Simulation summary

We ran r2SCAN meta-GGA on the intermetallic Ti$_{3}$Mo$_{2}$Zn (101) surface [P4/mmm] (d$_{slab}$ = 6.0 Å) and found that its surface energy is 2.40 J/m².